Within GGA-PBEsol, Au substituting for Pd (site 2 of 3) in Sr2CaPd4Sb3 in C222 (1 in 12) is found to have a DOS within ~0.4 eV of EF of 0.436 states/eV per atom.
Within SevenNet-0 (machine-learned potential), NbNiSi in Pnma, no. 62 is found to have an E_form of -0.74 eV per atom.
Pd2AuTe6 in P-31m, no. 162 was studied in PET-OMAD-S (machine-learned potential), where its atomic volume equals 24.3 Å³ per atom.
Within optB88-vdW, a neutral vacancy on the S sublattice in a sheet of InGa3Se3S (48 atoms/cell) is found to have an EA of 4.65 eV.
the AuAsTe (001) surface in C2/m, no. 12 (13.1 Å thick film) was studied in r²SCAN, where its DOS within ~0.2 eV of EF equals 0.134 states/eV per atom.
Within DD-r2SCANH, Ba at the Rb position (site 1 of 2) in hexagonal Rb2GeF6 in P63mc, no. 186 (1 out of 8) is found to have a computed largest spacing between adjacent energy levels near the Fermi level of 5.451 eV, a computed highest occupied to lowest unoccupied eigenvalue gap of 4.886 eV, a net spin magnetization integrated over the cell of 1 μB and a largest atomic spin magnetic moment of 0.299 μB.
Within WC, the Mg6Y2Zr (11-20) surface in P6/mmm, no. 191 (8.9 Å thick film) is found to have a surface energy of 1.09 J/m^2.
TaWMo in I4mm was studied in HISS+SOC, where its computed energy band gap equals 0.00 eV.
The neutral O interstitial in NaRhS2 in R-3m, no. 166 (28 atoms/cell) was studied in r²SCAN, where its largest displacement of a host atom equals 0.275 angstrom.
MgPb2I6 in C2/m, no. 12 was studied in vdW-DF-C09, where its harmonic mean of the directional hole effective masses equals 0.781 mₑ.
Within SCAN+rVV10, a neutral vacancy on the Ir sublattice in TiMo5Ir2 in P-4m2, no. 115 (32-atom simulation cell, with respect to the elemental phases) (remark: doubtful: it includes the strain energy of another functional's geometry) is found to have a formation energy of 4.67 eV.
Within r²SCAN, a neutral vacancy on the Ga sublattice in Y4Ga2O in I4/mmm, no. 139 (35 atoms/cell) is found to have a DOS within ~0.4 eV of EF of 0.488 states/eV per atom.
Within r2SCAN+rVV10, a neutral vacancy on the Te sublattice (site 2 of 8) in W2MoVTe8 in P3m1, no. 156 (36 atoms/cell) is found to have a computed largest spacing between adjacent energy levels near the Fermi level of 0.478 eV and a computed highest occupied to lowest unoccupied eigenvalue gap of 0.478 eV.
The (110) surface of Ag3Zn2F8 in C2/m (11.1 Å film) was studied in HSE, where its computed energy band gap equals 0.19 eV.
MgSnSb2 in I-42d, no. 122 was studied in HSE, where its length of lattice vector a equals 6.559 angstrom, its c-axis length equals 12.88 angstrom, its D_calc equals 4.632 g/cm³, its mean distance to the closest neighbouring atom equals 2.822 angstrom and its shortest interatomic distance equals 2.822 angstrom.
Within r²SCAN, the ScV4Ru5 (101) surface in P4/mmm, no. 123 (11.8 Å thick film) is found to have a mean distance to the closest neighbouring atom of 2.487 angstrom, a slab thickness between the outermost nuclei of 10.88 angstrom and a shortest interatomic distance of 2.295 angstrom.